| crystal | case | functional | remark | result |
|---|---|---|---|---|
| α-cristobalite SiO2(101) with 4.9 single silanols per nm² | etch step (*CH2)Si(CH3)3 + HCl(g) → *CH3 + SiCl(CH3)3(g) (HCl breaking the last Si-C back bond), 1.63 nm² cell | r2SCAN+rVV10 | this method missed its lab check on barriers | intrinsic activation barrier (referenced to the adsorbed reactants) 0.93 eV; E(TS) − E(separated reactants) 0.61 eV; reverse activation barrier with respect to the adsorbed final state 2.12 eV; effective barrier (largest energy rise from an earlier to a later state along the pathway, including desorption) 0.93 eV |
| hydrogen-passivated Si(100)-2×1 surface with one hydrogen atom on each dimer atom | etch step (*Si)2(*SiH)SiF + HF(g) + H2O(g) → (*Si)2SiF2 + *SiH2 + H2O(g) (HF breaking the Si-Si dimer bond, with H2O as the proton's relay; biaxially strained by +2%), simulation box with 1.23 nm² in-plane area | r2SCAN+rVV10 | this method missed its lab check on barriers; a higher saddle may lie on the way; the saddle covers only part of the step | intrinsic activation barrier (referenced to the adsorbed reactants) 1.05 eV |
| hydroxylated α-Al2O3(0001), with 15.3 bridging OH per nm² | reaction O-H* + Pt(MeCp)Me3 → O-Pt(MeCp)Me2* + CH4 (first ligand exchange), 1.37 nm² cell | RPBE//r2SCAN+rVV10 | r2SCAN+rVV10 missed its lab check on barriers | transition-state energy above the adsorbed reactants 2.94 eV; ΔE‡ relative to separated reactants 3.22 eV; reverse activation barrier Ea,r with respect to the adsorbed products 1.97 eV; effective barrier with desorption included (largest climb from any state to a later one along the reaction path) 3.22 eV |
| amorphous Zr2Al2O7 network | reaction Zr-O + NH3 → Zr-NH2 + H-O of one molecule with one Zr-O bond, at the bond site of the lowest-energy saddle point identified | r2SCAN+rVV10 | barely checked against measurements; a learned potential made the glass; probably about 0.2 eV too low, to judge by coupled cluster on molecules; the search is unsure in glasses with a metal; the attacked bond doesn't fully break | activation barrier ΔE‡ referenced to the molecule's most stable precursor state at the bond 1.27 eV |
| amorphous GeSe2 network | reaction Se-Se + HBr → Se-Br + H-Se of one molecule with one Se-Se bond, d(Se–Se) = 2.35 Å for a single typical bond, attacked Se: 1 Se, 1 Ge, leaving Se: 1 Se, 1 Ge, 91° to the bond | r2SCAN+rVV10 | barely checked against measurements; a learned potential made the glass; probably about 0.2 eV too low, to judge by coupled cluster on molecules | activation barrier ΔE‡ referenced to the molecule's most stable precursor state at the bond 1.28 eV |
| β-phase Si3N4(0001) at coverages of 6.0 NH2 nm⁻² and 6.0 NH nm⁻² | reaction N-Zr(NMe2)3* + N2H4 → N-Zr(NMe2)2(NHNH2)* + HNMe2 (co-reactant's ligand exchange; following N-H* + Zr(NMe2)4 → N-Zr(NMe2)3* + HNMe2; the grafted Zr is bonded to one NH and one NH2 of the surface), simulation box cross-sectional area: 1.50 nm2 | HSE06-D3(BJ)//r2SCAN+rVV10 | r2SCAN+rVV10 missed its lab check on barriers | transition-state energy above the adsorbed reactants 1.14 eV; ΔE‡ relative to separated reactants 0.28 eV; reverse activation barrier Ea,r with respect to the adsorbed products 0.43 eV |
| Ti(0001) clean surface | reaction H2 → H* + H* (dissociative adsorption), slab model with a 1.19 nm² lateral cell | r2SCAN+rVV10 | this method missed its lab check on barriers; no saddle was found; r2SCAN+rVV10's magnetism here may be an artefact; the barrier from the intact adsorbed state is unknown | Ea from the start of the path 0.00 eV |
| hydroxylated rutile SnO2(110), with 4.7 terminal OH and 4.7 bridging OH per nm² | reaction O-GaEt2* + H2O → O-GaEt(OH)* + C2H6 (co-reactant's ligand exchange; following O-H* + GaEt3 → O-GaEt2* + C2H6; the grafted Ga is bonded to one O and one OH of the surface), 1.29 nm² cell | r2SCAN+rVV10 | this method missed its lab check on barriers; sensitive to the slab's thickness | transition-state energy relative to the adsorbed state 1.24 eV; apparent activation energy (TS relative to the separated reactants) 0.48 eV; Ea,rev (from an intermediate) 2.04 eV |
| bare AlN(10-10) | etch step *AlCl + Cl2(g) → *AlCl-Cl + Cl (on 1 Al), where Cl is shared with Al (Cl2 splitting its Cl-Cl bond; once the site has reacted with 1 Cl2), 0.93 nm² cell | rev-vdW-DF2//r2SCAN+rVV10 | not checked against measurements; a higher saddle may lie on the way; a lower path may exist; a spin crossing wasn't calculated; the saddle covers only a later part of the step | reaction barrier relative to the initial structure of the pathway 0.05 eV; E(TS) − E(separated reactants) -2.65 eV |
| half-SH, half-H terminated Ge(100)-(2×1) surface (one of each per dimer, every SH on the same side of the row) | etch step (*Ge)2(*GeH)Ge(SH) + HF(g) + HF(g) → (*Ge)(*GeH)GeF(SH) + *GeH + HF(g) (HF breaking the Ge-Ge back bond, with a second HF as the proton's relay), site Ge, bonds at the start: S 2.26 Å, Ge 2.45 Å, Ge 2.46 Å, Ge 2.50 Å, 1.28 nm² cell | ωB97M-V//r2SCAN+rVV10 | r2SCAN+rVV10 missed its lab check on barriers | ΔE‡ relative to the adsorbed state 1.71 eV; energy of the transition state relative to the isolated reactants 0.78 eV; reverse barrier height referenced to the adsorbed products 0.73 eV |
| GaN(0001) with three Cl for every four top Ga atoms | etch step *GaCl + HCl(g) → *GaCl-Cl + H (on 1 N), where Cl is shared with Ga and Ga (HCl splitting its H-Cl bond), four-coordinate gallium site, initial bond distances 1.94, 1.95 and 1.97 Å to nitrogen and 2.17 Å to chlorine, 1.05 nm² cell | rev-vdW-DF2//r2SCAN+rVV10 | not checked against measurements; a higher saddle may lie on the way; a lower path may exist; the polar slab has an unscreened field; the saddle covers only a later part of the step | ΔE‡ relative to the adsorbed state 2.13 eV; energy of the transition state relative to the isolated reactants 1.95 eV; overall barrier (largest rise from any state to a later one) 2.13 eV |
| GaF3(01-12) at its fivefold site | ligand transfer F* + Hhfac → hfac* + HF, which hands hfac to a top Ga atom (originally bonded to 5 F), 2.01 nm² cell | rev-vdW-DF2//r2SCAN+rVV10 | r2SCAN+rVV10 missed its lab check on barriers; a lower path may exist | ΔE‡ relative to the adsorbed state 1.66 eV; energy of the transition state relative to the isolated reactants 0.37 eV; reverse barrier height referenced to the adsorbed products 1.11 eV |
| bare GaAs(110) surface | reaction PH3(g) → PH2* + H* (dissociative adsorption; PH2 goes to the Ga atom and H to the As atom) at two top atoms that face each other across a trough (bare Ga and bare As), slab model with a 1.35 nm² lateral cell | ωB97M-V//r2SCAN+rVV10 | r2SCAN+rVV10 missed its lab check on barriers | transition-state energy relative to the adsorbed state 0.92 eV; apparent activation energy (TS relative to the separated reactants) 0.14 eV; Ea,rev 0.37 eV |
| Cu(110) clean surface | reaction NH3 → NH2* + H* (dissociative adsorption), slab model with a 1.08 nm² lateral cell | rev-vdW-DF2//r2SCAN+rVV10 | r2SCAN+rVV10 missed its lab check on barriers | transition-state energy relative to the adsorbed state 1.43 eV; apparent activation energy (TS relative to the separated reactants) 0.57 eV; Ea,rev 1.02 eV |
| MgF2(110) facet | ligand transfer F* + SiHCl(CH3)2 → H* + SiFCl(CH3)2, which hands H to a top Mg atom (originally bonded to 5 F), periodic surface cell, 1.58 nm² in area | RPBE//r2SCAN+rVV10 | r2SCAN+rVV10 missed its lab check on barriers; a lower path may exist; the barrier may be largely the molecule's release from another site | ΔE‡ relative to the adsorbed state 1.75 eV; energy of the transition state relative to the isolated reactants 1.63 eV; reverse barrier height referenced to the adsorbed products -0.05 eV |
| amorphous CaMgSi2O6 network | reaction Ca-O + NH3 → Ca-NH2 + H-O of one molecule with one Ca-O bond, single typical site, bond length 2.41 Å, first shell of target Ca: 7 O, of leaving O: 1 Si and 3 Ca, angles to the bond at O: 98°, 101°, 161° | r2SCAN on r2SCAN+rVV10 geometries | barely checked against measurements; a learned potential made the glass; other bonds change too; probably about 0.2 eV too low, to judge by coupled cluster on molecules; the search is unsure in glasses with a metal; the attacked bond doesn't fully break | activation barrier ΔE‡ referenced to the molecule's most stable precursor state at the bond 1.42 eV |
| amorphous TeO2 network | reaction Te-O + NH3 → Te-NH2 + H-O of one molecule with one Te-O bond, at the bond site of the lowest-energy saddle point identified | rev-vdW-DF2 on r2SCAN+rVV10 geometries | barely checked against measurements; a learned potential made the glass; probably about 0.2 eV too low, to judge by coupled cluster on molecules | activation barrier ΔE‡ referenced to the molecule's most stable precursor state at the bond 0.63 eV |
| amorphous Ta2O5 | reaction Ta-O + H2S → Ta-SH + H-O of one molecule with one Ta-O bond, at one 2.02 Å bond picked as typical, with the attacked Ta bonded to 6 O, and the leaving O to 2 Ta at an angle of 167° to the bond | r2SCAN+rVV10 | barely checked against measurements; a learned potential made the glass; other bonds change too; probably about 0.2 eV too low, to judge by coupled cluster on molecules; the search is unsure in glasses with a metal; includes the molecule's move from another atom, where it may react more easily; the attacked bond doesn't fully break | activation barrier ΔE‡ referenced to the molecule's most stable precursor state at the bond 1.55 eV |
| Si0.5Ge0.5(100)-2×1 with one H saturating the dangling bond of each dimer atom | etch step (*Ge)(*Si)(*SiH)GeH + HF(g) → (*Ge)(*Si)GeHF + *SiH2 (HF breaking the Ge-Si dimer bond), Ge with H at 1.54 Å, Si at 2.40 and 2.46 Å and Ge at 2.44 Å in the initial state, 2.46 Å bond ruptured, 1.22 nm² per cell | HSE06-D3(BJ)//r2SCAN+rVV10 with a ωB97M-V cluster correction | r2SCAN+rVV10 missed its lab check on barriers; one random arrangement of the alloy | intrinsic activation barrier (referenced to the adsorbed reactants) 1.72 eV; E(TS) − E(separated reactants) 1.52 eV; Ea,rev 2.00 eV; overall energy barrier (largest rise from any state to a later one) 1.72 eV |
| amorphous Si2N2O surface bearing 1.7 NH2 groups, 3.4 OH groups and 3.4 NH groups per square nanometer | etch step (*NH)2(*O)Si(OH) + HF(g) + NH3(g) → (*NH)2SiF(OH) + *OH + NH3(g) (HF breaking the Si-O back bond, with NH3 as the proton's relay), cleavage of the 1.66 Å bond of the Si initially coordinated by O at 1.62 and 1.66 Å and N at 1.70 and 1.73 Å, cell area 1.18 nm² | rev-vdW-DF2//r2SCAN+rVV10 | r2SCAN+rVV10 missed its lab check on barriers; a higher saddle may lie on the way; a proton is already shared or passed in the adsorbed state; its edge-sharing tetrahedra may be unusually reactive; one patch of a glass that a learned potential made; one site of one small amorphous model; the surface is metastable, as it has a lower form | intrinsic activation barrier (referenced to the adsorbed reactants) 1.41 eV |
| 4H-SiC(0001) with one OH on each top Si atom | reaction O-H* + SiH3(NiPr2) → O-SiH3* + HNiPr2 (first ligand exchange), slab model with a 0.98 nm² lateral cell | ωB97M-V//r2SCAN+rVV10 | r2SCAN+rVV10 missed its lab check on barriers; a higher saddle may lie on the way; a lower path may exist; on the hexagonally stacked one of this polytype's two terraces | transition-state energy relative to the adsorbed state 0.69 eV; apparent activation energy (TS relative to the separated reactants) 0.10 eV |
| (111) surface of palladium carrying 3.8 Br per nm² on the terrace | etch step *PdBr + *Br → PdBr2(g) (the Pd is an adatom, and takes Br from the terrace), periodic surface cell, 1.05 nm² in area | rev-vdW-DF2//r2SCAN+rVV10 | not checked against measurements; its electronic state is in doubt; the saddle may be that of another motion | Ea 0.03 eV; reverse barrier height referenced to the adsorbed products 0.37 eV |
| anatase TiO2(001) ALD starting surface with 4.7 terminal hydroxyls (OH) per nm² | reaction O-H* + AlMe2(OiPr) → O-AlMe(OiPr)* + CH4 (first ligand exchange), slab model with a 1.28 nm² lateral cell | HSE06-D3(BJ)//r2SCAN+rVV10 | r2SCAN+rVV10 missed its lab check on barriers; a barrierless path may exist | transition-state energy relative to the adsorbed state 0.76 eV; apparent activation energy (TS relative to the separated reactants) -1.49 eV; Eb,rev referenced to the adsorbed products 1.64 eV |